DFT results

Task: estimate the HSE06 result for Hg2Mn5S6Se [Imm2] (remark: not the ground state).
Answer: largest local magnetic moment (spin contribution) 4.564 μ_B

Task: estimate the r²SCAN+rVV10 result for VMg3O4 [P2/c] (under biaxial strain of -3.6% in the (100) plane, other dimensions fixed).
Answer: largest local magnetic moment (spin contribution) 2.180 μ_B, strain energy E_s 35.15 meV atom⁻¹ and average in-plane stress (tensile positive) -18.02 GPa